{"compound": "In at the Σ11 (113)[1-10] symmetric tilt grain boundary in bcc Mo", "system": "one solute atom per 0.99 nm²", "method": "r²SCAN", "remark": "not checked against measurements", "free-surface segregation energy from a substitutional site in bulk Mo (negative if bound) (solute at its most stable site on either fracture surface) [eV]": -2.63}